{"formula": "IGZO", "sg": "R3m, #160", "case": "niobium atom occupying a gallium lattice site, ordered model, q = +2", "xc": "r²SCAN", "on-site spring constant k_min of niobium in the most compliant direction [eV/Å²]": 28.9, "middle eigenvalue of the on-site force-constant matrix of Nb [eV/Å²]": 41.4, "Nb self-force constant along the stiffest principal axis [eV/Å²]": 41.4}